First-principles data

HSE06 hybrid DFT predicts that a magnesium-on-boron substitution paired with a boron-on-nitrogen antisite in h-boron nitride (P63/mmc) (at the measured lattice, charge 0, spin 1/2, about C1 symmetry, nucleus: B with 2 B at 1.60 to 1.61 Å, part of the defect and with the most spin) (remark: in a test radical the isotropic part was over 25% off the all-electron value) has an isotropic ¹¹B hyperfine coupling a of 151 MHz and an axial ¹¹B hyperfine coupling b (A∥ = a + 2b) of 32.1 MHz.